{"compound": "Ti2Nb2Mo5", "space_group": "Immm", "method": "rMS-RPBEl", "remark": "doubtful: it includes the strain energy of another functional's geometry", "energy of mixing from Nb4Mo5 and Ti4Mo5 in the I4/mmm structure [meV/atom]": 4.433}